Simulation summary

Ba2WS5 (space group I4mm); r2SCAN+rVV10 shifted to the HSE06 gap; refractive index at long wavelengths 2.67; electronic permittivity 7.12; refractive index at 589 nm 3.08; birefringence at long wavelengths 0.227; birefringence at 589 nm 0.426; onset of direct absorption at 1 per μm 1.63 eV
NaLiGe2F6 (space group C2/c); r2SCAN shifted to the HSE06 gap; refractive index at long wavelengths 1.55; electronic permittivity 2.39; refractive index at 589 nm 1.57; birefringence at long wavelengths 0.083; birefringence at 589 nm 0.100; Abbe number 28
BaGeSe3 (space group Cmce); r2SCAN+rVV10 shifted to the HSE06 gap; refractive index at long wavelengths 2.71; electronic permittivity 7.33; refractive index at 589 nm 3.25; birefringence at long wavelengths 0.811; birefringence at 589 nm 1.726; onset of direct absorption at 1 per μm 1.87 eV
Bi4In2S9 (space group P-3c1); r2SCAN+rVV10 shifted to the HSE06 gap; refractive index at long wavelengths 3.21; electronic permittivity 10.3; refractive index at 589 nm 3.95; birefringence at long wavelengths 0.062; birefringence at 589 nm 0.010; onset of direct absorption at 1 per μm 2.04 eV